Simulation summary

TaNiP (tantalum nickel phosphide) (Pnma), (010)-oriented surface, 7.1 Å film by DFT-LDA → electronic density of states near the Fermi level (within about 0.2 eV) 0.639 states/eV per atom
Hg2NiO6Te (R-3), Cd_Hg center, 1 in 8 by PBEsol+DMFT (remark: not the ground state) → largest paramagnetic-state d-shell local moment at long times 1.865 μB, largest instantaneous d-electron local moment 1.904 μB
CrPt5, (010) film, about 12 Å thick, with Au for the outermost Pt by HSE06 hybrid DFT → electronic density of states near the Fermi level (within about 0.2 eV) 0.426 states/eV per atom, spin polarisation of the electronic states near the Fermi level 55.26 %, largest local spin magnetic moment μ_spin 3.609 μB
CGaTi2 MAX phase, B_C center, 1 in 8 by r2SCAN meta-GGA → substitutional energy 1.6 eV
Br3ClLi8O2 (Amm2) by DFT (PBEsol) → volume 14 Å^3/atom
HfNiGe (hafnium nickel germanide) (P6_3mc), (10-10)-oriented surface, 3.5 Å film by BEEF-vdW (remark: doubtful: it includes the strain energy of another functional's geometry) → surface energy σ 2.0 J/m²
GdF3 (Pnma) by PBEsol+SOC → largest local spin magnetic moment μ_spin 6.762 μB, largest orbital moment magnitude on any atom 0.011 μB
Ca2Pd3 (P4/mbm), (100) surface, 10.5 Å film by DFT (PBEsol) → surface energy σ 1.1 J/m²